Computed values

Within DFT-PBE, MnGe [P213] is found to have a cell volume per atom of 13.5 Å3/atom.

The (110) surface of Hf2ZrTi2N5 [I4/mmm] (6.6 Å film) was studied in DFT-PBEsol, where its average nearest-neighbour interatomic distance equals 2.125 angstrom, its separation of the film's two opposite outermost atomic planes equals 4.605 angstrom and its minimum atomic pair distance r_min equals 1.988 angstrom.